Formula & Theory & VBM of the film relative to the substrate [eV] & CBM of the film relative to the substrate [eV] \\
\hline
Fm-3m LiCl(100) on Pca21 HfO2(100) & r²SCAN+rVV10 with HSE06 band edges & -0.0236 & 1.83 \\
MoSe$_{2}$(0001) [P6$_{3}$/mmc]/BeTe(110) [F$\bar{4}$3m] heterojunction & r²SCAN+rVV10 with HSE06 band edges & 0.164 & -0.818 \\
P-3m1 MgO2H2(0001) on R-3c Al2O3(0001) & r²SCAN+rVV10 with HSE06 band edges & -1.83 & -3.48 \\
Pm-3m SrTiO3(100) on Cmc21 SrBi2Ta2O9(100) & r²SCAN+rVV10 with HSE06 band edges & 0.120 & -0.280 \\
KI(100) [Fm$\bar{3}$m]/CsPbF$_{3}$(100) [Pm$\bar{3}$m] heterojunction & r²SCAN+rVV10 with HSE06 band edges & -0.547 & 1.40 \\
LiF(100) [Fm$\bar{3}$m]/LaSeF(10$\bar{1}$0) [P6$_{3}$/mmc] heterojunction & r²SCAN+rVV10 with HSE06 band edges & -4.55 & 4.85 \\
BeO(0001)A [P6$_{3}$mc]/MoS$_{2}$(0001) [P6$_{3}$/mmc] heterojunction & r²SCAN+rVV10 with HSE06 band edges & -1.86 & 6.29 \\
Ga$_{2}$O$_{3}$(100) [C2/m]/LiRhO$_{2}$(10$\bar{1}$4) [R$\bar{3}$m] heterojunction & r²SCAN+rVV10 with HSE06 band edges & -2.37 & -1.59 \\